First-principles data

According to transition-state theory on optB88-vdW//r²SCAN+rVV10, bis(ethylcyclopentadienyl)ruthenium adsorbed on a full inhibitor layer of trimethoxy(propyl)silane (bound by Si(nPr)(OMe)3 → SiC5H13O2* + CH3O*; 1.7 per nm²) on clean TiN(100) (cell footprint 1.78 nm², gas pressure set to 10 Pa) (remark: not checked against measurements; its electronic state is in doubt; with estimated vibrations) has a log10 of the equilibrium fractional coverage by the intact molecule at 250 °C, ignoring reactions of -7.0.